Computed values

compound	symmetry	case	theory	remark	result
BeTe₅Zn₄	R3m, #160	zinc-site gallium (Ga(Zn)) (site 3 of 4), site fraction 1/16	r2SCAN+D3(BJ)	-	substitution energy 1.43 eV
ordered Ta₀.₈Nb₀.₂W	Cmmm, #65	-	PET-MAD-S 1.6 (machine-learned potential)	-	shear modulus (Hill average) 71.19 GPa; Young's modulus (Hill average) 188.7 GPa; highest zone-centre vibration of the computed cell 192.1 cm⁻¹; energy of mixing from Ta2W3 and Ta2Nb3 in the I4/mmm structure 3.887 meV/atom; Poisson's ratio (Hill average) 0.326; longitudinal speed of sound in a polycrystal 4.018 km/s
In₂S₃	-	sulfur-site arsenic (As(S)) (site 3 of 3) in a sheet, site fraction 1/12	r2SCAN+D4	doubtful	ionization potential 6.29 eV
ordered CdTe₀.₅Se₀.₅	P3m1, #156	-	r2SCAN	-	hole mass (harmonic mean over directions) 0.235 m_e
VAu3	P4/nmm	-	SevenNet-l3i5 (machine-learned potential)	doubtful: it relaxed to a cell whose proportions differ from the given one's by over 8%	shear modulus (Hill average) 17.55 GPa; Young's modulus (Hill average) 50.72 GPa; elastic constant C11 170.5 GPa; elastic constant C12 159.3 GPa; elastic constant C13 144.7 GPa; elastic constant C33 155.2 GPa
Sn2SiGeO6	C2/m	-	rev-vdW-DF2	-	mean distance from Ge to its 6 nearest neighbours 1.935 Å; mean distance from Si to its 6 nearest neighbours 1.846 Å
ordered NbS₀.₅Se₁.₅	P6̄m2, #187	neutral sulfur on the selenium site (S(Se)) (site 3 of 3), 36 atoms per supercell	rVV10	-	density of states within about 0.4 eV of the Fermi level 0.753 states/eV per atom
CaCuO₄Pt	Imma, #74	-	HSE06	-	calculated widest gap near the Fermi level 2.898 eV; calculated gap between filled and empty levels 2.898 eV; largest spin moment on one atom 0.710 μB
(100) AgIn₄ surface	I4/m, #87	10.3-Å-thick slab	LDA	doubtful: it includes the strain energy of another functional's geometry	surface energy 0.68 J/m²
(110) Bi₂O₆Se surface	Ccce, #68	8.0-Å-thick slab	HISS+SOC	doubtful: it includes the strain energy of another functional's geometry	surface energy 0.11 J/m²
ScBN2	P3m1	(11-20) surface, 4.6 Å film	r2SCAN	-	ionization potential 3.28 eV
(001) NiTi martensite surface	-	13.9-Å-thick slab	HSE06	-	work function 4.07 eV
Ga₂RhSr₆	P31m, #157	neutral missing strontium atom (v(Sr)) (11-fold site), 27 atoms per supercell	HSE06	-	density of states within about 0.4 eV of the Fermi level 0.566 states/eV per atom
AgAu₈Zn₆	R3̄, #148	-	r2SCAN+SOC	-	density of states within about 0.4 eV of the Fermi level 0.269 states/eV per atom
MoReS₃Se	P2/m, #10	freestanding sheet, thickness 1 layer	rev-vdW-DF2	doubtful	work function 4.58 eV
CdHg₃STe₃	Amm2, #38	sulfur-site chlorine (Cl(S)), site fraction 1/4	HSE06	-	substitution energy -0.09 eV
IrMoNbZr	F4̄3m, #216	neutral missing molybdenum atom (v(Mo)), supercell size: 32 atoms, reference: pure elements	PBEsol	-	formation energy 0.98 eV
As₄Hf₃Ni₄	Fmm2, #42	neutral missing hafnium atom (v(Hf)) (site 1 of 2), 33 atoms per supercell	PBEsol+U	-	net spin moment of the cell 3.918 μB; largest spin moment on one atom 0.958 μB
NbS₈TaVW	Pmm2, #25	-	rVV10	-	density of states within about 0.4 eV of the Fermi level 0.454 states/eV per atom; largest spin moment on one atom 1.087 μB; energy of mixing from Ta2WVS8 and Nb2WVS8 in the Pmm2 structure -2.287 meV/atom
CrF₂O₂	P2₁/c, #14	chromium-site niobium (Nb(Cr)), site fraction 1/8	r2SCAN+rVV10	-	net spin moment of the cell 1 μB; largest spin moment on one atom 0.549 μB
AlGa₂HfNiRu₂Ti₂	Amm2, #38	-	PET-OMat-S (machine-learned potential)	-	formation energy -0.56 eV per atom
RuCu2Al3	P4/mmm	-	PBEsol	-	lowest optical phonon at the zone centre (negative if imaginary) 121.8 cm⁻¹
Ge₈SSe₃Te₄	Pm, #6	neutral missing germanium atom (v(Ge)) (site 5 of 8), supercell size: 32 atoms, reference: pure elements	SevenNet-l3i5 (machine-learned potential)	doubtful: it includes the strain energy of another functional's geometry	formation energy 0.06 eV
Ti2As	Pnma	(001) surface, 8.1 Å film	HSE06	-	density of states within about 0.2 eV of the Fermi level 0.497 states/eV per atom